Q: What does r2SCAN+rVV10 give for C4H10N8O8 in P21/c?
A: The average electron effective mass is 6.90 m_e.

Q: What does DFT (r2SCAN) give for Sr2LaTaN4 in Pmn21?
A: The average electron effective mass is 1.00 m_e.

Q: What does r2SCAN+rVV10 give for Rb2Sc2TiS6 in C2/m?
A: The average electron effective mass is 1.50 m_e.

Q: What does r2SCAN+rVV10 give for Bi4(P2S6)3 in P21/c?
A: The average electron effective mass is 0.77 m_e.

Q: What does DFT (r2SCAN) give for Ba7H12At2 in P-6?
A: The average electron effective mass is 1.60 m_e.

Q: What does DFT (r2SCAN) give for Li2YPO in P4/mmm?
A: The average electron effective mass is 0.09 m_e.

Q: What does r2SCAN+rVV10 give for BSeF in P3m1?
A: The average electron effective mass is 0.38 m_e.

Q: What does r2SCAN+rVV10 give for LiMnP2S6 in C2?
A: The average electron effective mass is 3.80 m_e.

Task: estimate the DFT (r2SCAN) result for Li2SrHgF8 in P-1.
Answer: average electron effective mass 17.00 m_e

Task: estimate the DFT (r2SCAN) result for RbF·H2O in Pnma.
Answer: average electron effective mass 0.51 m_e

Task: estimate the DFT (r2SCAN) result for CsScF4 in Cmcm.
Answer: average electron effective mass 2.00 m_e

Q: What does r2SCAN+rVV10 give for C12H12N2OS in P21?
A: The average electron effective mass is 3.30 m_e.

Q: What does r2SCAN+rVV10 give for ordered Sr2.5Ca0.5Sb2 in C2/m?
A: The average electron effective mass is 0.53 m_e.

Q: What does DFT (r2SCAN) give for ScGeF7 in P21/m?
A: The average electron effective mass is 2.40 m_e.

Task: estimate the r2SCAN+rVV10 result for Cs2CeHoSe4 in P-3m1.
Answer: average electron effective mass 0.77 m_e

Q: What does r2SCAN+rVV10 give for C8H24AlGe2P in P-1?
A: The average electron effective mass is 5.80 m_e.